Computed values

compound & case & theory & remark & adsorption energy for molecular (undissociated) adsorption, negative if favorable [eV] \\
\hline
bare TiN(100) & MoF6 adsorbed on a full inhibitor layer of acetylacetone (enol) (bound by Hacac → C5H7O2* + ½ H2; 3.4 per nm²), less one molecule per cell,, 1.78 nm² cell & optB88-vdW//r²SCAN+rVV10 & not checked against measurements & -3.69 \\